DFT results

amorphous InGaZnO4 (cooled at 270 K/ps), Ga atom (bonded to 4 O at 1.81 to 1.87 Å), defect-free, quenched sample 1 / r2SCAN meta-GGA (remark: such values missed their lab check; a learned potential made the glass) / ⁷¹Ga quadrupole coupling C_Q (eQV_zz/h) -7.9 MHz / asymmetry η_Q of the quadrupole coupling tensor 0.39
α-cristobalite SiO₂(101) with 4.9 single Si-OH groups per nm², reaction O-Hf(NEtMe)3* + MeNH2 → O-Hf(NHMe)(NEtMe)2* + HNEtMe (co-reactant's ligand exchange; following O-H* + Hf(NEtMe)4 → O-Hf(NEtMe)3* + HNEtMe; the grafted Hf is bonded to one O and one OH of the surface), periodic surface cell, 1.63 nm² / HSE06-D3(BJ)//r2SCAN+rVV10 (remark: not checked against measurements) / adsorption energy before reaction (negative if bound) -0.80 eV / best-site reaction energy including product desorption, from separated reactants to separated products (best of the sites found) -0.12 eV